DFT results

compound; space group; case; theory; remark; d_NN(Sn–N) at q = +1 [angstrom]; Sn off-site displacement, q = +1 [angstrom]
orthorhombic Si₂CN₄; Aea2; Sn on the Si site (SnSi); r²SCAN; this charge state isn't settled; 1.98; 0.16